With r2SCAN, we obtain for orthorhombic HfO2 in Pca21 (polar orthorhombic, shortest axis b and longest a, tensile loading along [010] with the other five stress components relaxed) an interatomic distance of the most elongated Hf-O neighbor pair at 0% strain in tension of 2.033 angstrom, an interatomic distance of the most elongated Hf-O neighbor pair at 1% strain in tension of 2.041 angstrom, an interatomic distance of the most elongated Hf-O neighbor pair at 2.5% strain in tension of 2.054 angstrom, an interatomic distance of the most elongated Hf-O neighbor pair at 5% strain in tension of 2.080 angstrom, an interatomic distance of the most elongated Hf-O neighbor pair at 7.5% strain in tension of 2.112 angstrom and an interatomic distance of the most elongated Hf-O neighbor pair at 10% strain in tension of 2.155 angstrom.